Calculated properties

| Crystal | Symmetry | Method | Mean density of states in a window of roughly ±0.4 eV centred on E_F [states/eV per atom] |
|---|---|---|---|
| NiAu3 | C2/m | DFT-LDA | 0.848 |